DFT results

PbPSe3 [P21/c], I substituting for Se (site 1 of 3), 1 in 24; WC; total spin magnetic moment of the cell: 1 μB; largest on-site spin moment: 0.281 μB
Na<sub>4</sub>AgCl<sub>5</sub> [Immm], S<sub>Cl</sub> defect (site 2 of 3), 1 of 15 replaced; PBE; total spin magnetic moment of the cell: 1 μB; largest on-site spin moment: 0.208 μB